crystal  space group  method  remark  result  experiment
cubic Ag3VTe4  #215  vdW-DF  -  computed direct gap E_g,dir 0.589 eV  -
rhombohedral Sr2CuGa  #160  r2SCAN  -  average volume per atom 33.5 Å3/atom  -
rhombohedral CuAlSn2O6  #146  PBEsol  without LO-TO splitting  highest phonon wavenumber at q = 0 (without LO–TO splitting) 639 cm⁻¹  -
tetragonal SrCu2S2  #139  PET-MAD-S 1.6 (machine-learned potential)  -  modulus of rigidity (Hill average) 34.90 GPa; Young's modulus E in the Hill approximation 90.71 GPa; c11 166.8 GPa; c12 20.78 GPa; c13 39.94 GPa; c33 144.2 GPa  -
CsZnSb  P-6m2  PBEsol  -  heat of formation -0.38 eV per atom  -
Zn6HgS6Se  R3m  PBEsol  -  conduction-band effective mass 0.14 m_0  -
tetragonal ScTiPd4Al2  #123  r2SCAN  -  heat of formation -0.89 eV per atom  -
orthorhombic MgAl2O4  #74  PET-OMAD-S (machine-learned potential)  -  directionally averaged lattice thermal conductivity κ_L at 300 K 43.20 W/m·K; isotopically pure lattice thermal conductivity κ_pure at 300 K, averaged over x, y and z 44.03 W/m·K  MgAl2O4 (Fd-3m): thermal conductivity 15 W/(m K) (ceramic)
hexagonal perovskite Ba5Ta4O15  -  r2SCAN  without LO-TO splitting  highest phonon wavenumber at q = 0 (without LO–TO splitting) 863 cm⁻¹  -
monoclinic RbTlCuAuI4  #5  HSE06  without LO-TO splitting  highest phonon wavenumber at q = 0 (without LO–TO splitting) 242 cm⁻¹  -
monoclinic NaHS  #11  PET-OMat-S (machine-learned potential)  -  heat of formation -0.71 eV per atom  NaHS (R-3m): formation enthalpy -237.23 kJ/mol (298 K)
monoclinic Ag2N2C2SO  #6  r2SCAN+D3(BJ)  without LO-TO splitting  highest phonon wavenumber at q = 0 (without LO–TO splitting) 2215 cm⁻¹  -